DFT results

Ba2CuTaO6 [Fm-3m, cubic] was studied in r²SCAN+U with independent particles and r²SCAN+U's gap, where its independent-particle electronic dielectric constant equals 10.32 and its optical absorption coefficient α at 589 nm equals 33.30 per μm.

Within r²SCAN with independent particles and HSE06's gap, SiF2 [Cmcm, orthorhombic] is found to have an independent-particle electronic dielectric constant of 2.62, a maximum theoretical power conversion efficiency (PCE) of a solar absorber layer 500 nm thick of 3.9 % and an optical absorption coefficient α at 589 nm of 0.00 per μm.